{"compound": "Mg8PdAu2", "space_group": "Immm", "method": "DFT-r2SCAN", "calculated bandgap energy [eV]": 0.00}
{"compound": "Pt7Cu5 (010)", "space_group": "C2/m", "system": "4.0 Å thick film", "method": "DFT-r2SCAN", "calculated bandgap energy [eV]": 0.00}
{"compound": "ZrPtZnIn", "system": "(110) slab, thickness ≈ 9 Å, Al substituted for the outermost In", "method": "HSEsol", "remark": "doubtful: the gap is so narrow that the bands may be crossed or inverted", "calculated bandgap energy [eV]": 0.10}
{"compound": "CrIr2Zn", "space_group": "P4/mmm", "method": "DFT-HSE06", "calculated bandgap energy [eV]": 0.00}